Calculated properties

[r2SCAN meta-GGA] AuFe₂Ni₉ (space group P4/mmm): mean Bader atomic volume of iron = 10.1 Å3, mean Bader atomic volume of nickel = 11.0 Å3, mean Bader atomic volume of gold = 16.7 Å3
[r²SCAN+rVV10] AgBi2SnSe4 (space group P2/m): mean atoms-in-molecules (AIM) charge on Ag = 0.37 e, mean atoms-in-molecules (AIM) charge on Bi = 0.97 e, mean atoms-in-molecules (AIM) charge on Sn = 0.87 e, mean atoms-in-molecules (AIM) charge on Se = -0.79 e
[r2SCAN meta-GGA] BaCu₄P₂Sb (space group P4/mmm): interband part of Im ε(ω) at a photon energy of 0.5 eV = 42, interband part of Im ε(ω) at a photon energy of 0.75 eV = 26, interband part of Im ε(ω) at a photon energy of 1 eV = 18, interband part of Im ε(ω) at a photon energy of 1.25 eV = 14, interband part of Im ε(ω) at a photon energy of 1.5 eV = 10, interband part of Im ε(ω) at a photon energy of 2 eV = 8.2
[r²SCAN+rVV10] AuInS₂ (space group P2₁): mean atomic volume = 24.1 Å3/atom
[r2SCAN meta-GGA] Lu₃O₇Ta (space group P1̄): electron band mass = 2.30 m₀
[r2SCAN meta-GGA] BaMg₄Sc (space group F4̄3m): free-carrier plasma energy without interband screening = 3.14 eV, lowest plasmon energy = 9.89 eV, absorptance averaged over the solar spectrum in the opaque limit = 37 %, daylight transmittance of a 10 nm film = 23 %, mean imaginary part of the interband dielectric function from 800 to 2500 nm = 41
[r2SCAN meta-GGA] CdCeNi₄ (space group F4̄3m): bulk modulus of elasticity = 147 GPa
[r2SCAN meta-GGA] NbZr₂ (space group P4/nmm): Vzz(Nb) = 5.79 ×10²¹ V/m², Nb-site field-gradient asymmetry parameter = 0.00, abs(CQ) for Nb = 44.8 MHz, highest pure quadrupole resonance frequency of niobium = 7.47 MHz